Computed values

* monoclinic Mn5Co2(100) [No. 15], 10.7 Å film: DFT-PBEsol (remark: doubtful) surface energy per unit area 3.31 J/m^2
* tetragonal Ru3Pt5(110) [No. 123], 3.8 Å film: DFT-PBEsol surface energy per unit area 2.55 J/m^2